Within HSE06 ΔSCF on r2SCAN+rVV10 geometries, a C atom (bonded to 3 H and Pt; C-Pt 2.03 Å; one of 2 alike) of intact adsorbed Pt(MeCp)Me3 on bare β-Si3N4(0001) (coverage 0.67 per nm²) (remark: not checked against measurements; the surface is metastable, as it has a lower form; partly dissociated, with a bond stretched by over 18%; at best metastable, as a reacted form is lower) is found to have a core-level C 1s binding-energy shift (relative to C bonded to 3 H and Pt in gaseous Pt(MeCp)Me3) of 0.05 eV.